rev-vdW-DF2 predicts that PtF5* -> PtF4* + F* on PtSi(011) with Si termination, in the b < a < c setting (remark: this method missed its lab check; the path may rise further; only an estimate, as no saddle converged; further bonds break past the saddle; the top lies below the separated reactants or products) has an energy barrier for the surface reaction from the adsorbed initial state of -0.01 eV.